According to r²SCAN+rVV10, a (011)-oriented surface of orthorhombic Al2 Se2 Sr1 Te2 in No. 66 (top layer TeSe, then SrAl<sub>2</sub>, from the bulk band edges) has an E<sub>vac</sub> − E<sub>CBM</sub> of 3.43 eV.
At the r²SCAN+rVV10 level, monoclinic Br4 O1 Rb1 Ta1 in No. 5 shows an atomic volume of 27.7 Å³/atom.
According to r2SCAN meta-GGA, the (010) surface of TaSbO4 in Pnna (ending in half a plane of Sb over O, from the bulk band edges) has an E<sub>vac</sub> − E<sub>CBM</sub> of 2.08 eV.
At the r²SCAN with HSE06 band edges level, interstitial S in Mg4CdS5 in I-4m2 shows a number of unpaired electrons in the +1 charge state of 1, a number of unpaired electrons in the 0 charge state of 0.00 and a number of unpaired electrons in the -2 charge state of 0.00.
According to r²SCAN with HSE06 band edges, Sr on Ag's site in AgBi4F13 in I-4 (in the growth that favours it most) (remark: further charges may be stable) has a formation energy (charge +1, Fermi level at VBM) of -2.18 eV and a formation energy (charge 0, Fermi level at VBM) of 2.07 eV.
At the HSE06 hybrid DFT level, an Y–Al defect pair (Y<sub>Hf</sub>–Al<sub>Zr</sub>) in monoclinic ordered Hf<sub>0.5</sub>Zr<sub>0.5</sub>O<sub>2</sub> in No. 7 (chemically ordered alloy) shows a magnetic moment (q = 0) of 0 μ_B and a magnetic moment (q = -2) of 0 μ_B.
At the r²SCAN+rVV10 with HSE06 band edges level, a substitutional Dy impurity at the Cu site in orthorhombic Cu1 Rb2 Se4 Ta1 in No. 70 shows a ZPL energy for electron capture by the +1 charge state of 1.69 eV, a relaxation energy for electron capture in charge state +1 of 0.18 eV, a PL band maximum ħω_max for radiative capture of a CBM electron in charge state +1 of 1.51 eV and a free-to-bound emission linewidth at 300 K (electron capture in charge state +1) of 0.23 eV.
At the HSE06 hybrid DFT level, a Cu monovacancy in hexagonal Cu1 Dy3 Ge1 Se7 in No. 173 (remark: further charges may be stable; 4f levels left out) shows a (+/-) defect level above the top of the valence band of 0.22 eV and a (+/-) defect level below the bottom of the conduction band of 1.82 eV.
At the HSE06 hybrid DFT level, antisite N on the B sublattice in h-BN (remark: further charges may be stable; The perfect crystal gains by a distortion that a defect or a carrier set off in another calculation, so it is probably unstable at 0 K, and these numbers are for the undistorted form) shows a (2+/+) defect level above the top of the valence band of 0.16 eV, a (2+/+) defect level below the bottom of the conduction band of 4.71 eV, a (+/0) defect level above the top of the valence band of 1.90 eV and a (+/0) defect level below the bottom of the conduction band of 2.97 eV.
According to r2SCAN meta-GGA, a (010)-oriented surface of monoclinic C2 Co1 La1 in No. 9 (top layer C, then LaCoC) has a workfunction of 2.84 eV.
According to r²SCAN+rVV10 with HSE06 band edges, antisite As on the Sb sublattice in tetragonal As1 O1 Sb1 Sr4 in No. 107 (at the chemical potential limit most favorable to the defect) has a formation energy (charge 0, Fermi level at VBM) of 0.05 eV.
At the CCSD(T) embedded in RPA+ level, Au migration by the interstitial mechanism in BAs (zinc-blende, charge +1) (remark: The region's orbitals weren't clearly set apart from the rest in both structures, so the two regions may not be alike; this method missed its lab check) shows a migration energy for three-dimensional diffusion of 0.64 eV.
According to r²SCAN with HSE06 band edges, antisite Sn on the Te sublattice in cubic O8 Sn1 Te3 in No. 206 (at the chemical potential limit most favorable to the defect) (remark: further charges may be stable) has a formation energy (charge 0, Fermi level at VBM) of 2.64 eV, a formation energy (charge -1, Fermi level at VBM) of 5.13 eV and a formation energy (charge -2, Fermi level at VBM) of 7.99 eV.
At the HSE06 hybrid DFT level, a substitutional In impurity at the Cd site in tetragonal Cd1 Mg2 O4 Zn1 in No. 121 (remark: further charges may be stable) shows a (+/0) defect level above the top of the valence band of 2.92 eV and a (+/0) defect level below the bottom of the conduction band of 0.07 eV.
At the r²SCAN with HSE06 band edges level, monoclinic Al1 Cu2 Ga1 S2 Se2 in No. 5 shows a p-type pinning energy E<sub>pin</sub>(p) − E<sub>VBM</sub> of -0.17 eV and a depth of the n-type pinning level below E<sub>C</sub> of 0.90 eV.
According to r2SCAN meta-GGA, the (11-2) surface of MgGe(PO4)2 in C2/m (ending in 2 O over PO2, from the bulk band edges) has a VBM depth below vacuum of 8.24 eV.
According to r²SCAN with HSE06 band edges, a substitutional Li impurity at the Ca site in tuite (Ca<sub>3</sub>(PO<sub>4</sub>)<sub>2</sub>) (6c (0, 0, 0.2)) (remark: further charges may be stable) has a ZPL energy for electron capture by the 0 charge state of 6.17 eV, a relaxation energy for electron capture in charge state 0 of 1.84 eV, an average phonon energy for electron capture in charge state 0 of 71 meV, a classical nonradiative multiphonon (NMP) barrier for electron capture in charge state 0 of 2.56 eV, a PL band maximum ħω_max for radiative capture of a CBM electron in charge state 0 of 4.34 eV and a free-to-bound emission linewidth at 300 K (electron capture in charge state 0) of 0.91 eV.
At the r2SCAN meta-GGA level, a (021)-oriented surface of monoclinic Ba1 Rh2 Si9 in No. 15 (top layer Si, then BaRh) shows a surface energy γ of 1.25 J/m^2.
According to r²SCAN+rVV10 with HSE06 band edges, Br on Se's site in rock-salt SrSe in Fm-3m (in the growth that favours it most) (remark: further charges may be stable) has a formation energy (charge +1, Fermi level at VBM) of -2.88 eV and a formation energy (charge 0, Fermi level at VBM) of 0.14 eV.
According to r2SCAN meta-GGA, a (101)-oriented surface of tetragonal Ag3 Sn1 in No. 139 (top layer half a plane of Ag, then Ag and Sn) has a workfunction of 4.26 eV.
According to r²SCAN+U, La4Ni3O10 in Cmce has a minimum Ni–O interatomic distance of 1.92 Å and a minimum La–O interatomic distance of 2.38 Å.
At the r2SCAN meta-GGA level, the (001) surface of Zr3Rh7Si4 in C2/m (ending in Rh over Zr) shows a workfunction of 3.96 eV.
According to r2SCAN meta-GGA, a (110)-oriented surface of orthorhombic B2 Ba1 Ga2 O7 in No. 63 (top layer O, then GaO<sub>2</sub>) has a surface relaxation Δz of the outer O atoms (relative to the slab center, outward positive) of -0.14 Å.
According to r2SCAN meta-GGA, a (0001)-oriented surface of rhombohedral B2 O6 Sr1 Ti1 in No. 148 (top layer half a plane of Sr, then BO<sub>3</sub>, from the bulk band edges) has a VBM depth below vacuum of 4.81 eV.